Calculated properties

crystal; symmetry; system; method; remark; result
WAs2; No. 36; (010) facet, slab thickness = 11.7 Å; HSE; -; work function 4.9 eV
LiRuO3; R-3c; Na substituting for Li, 1 in 8; r²SCAN; doubtful: the cell's symmetry or starting geometry may have kept it from a lower structure; mean distance from the doped site to its 3 nearest neighbours 2.114 Å
Zr5Se2S2; C2/m; -; SOGGA11; doubtful: it includes the strain energy of another functional's geometry; energy of mixing from Zr5Se4 and Zr5S4 in the I4/m structure -0.139 meV/atom
Cu2MgSiSe3Te; No. 8; Ge on the Si site (Ge_Si), 1 out of 4; r²SCAN; -; "lattice constant a 8.232 Å; lattice constant b 8.194 Å; lattice constant c 6.872 Å; mean distance from the doped site to its 4 nearest neighbours 2.454 Å; change in volume per atom 0.730 %"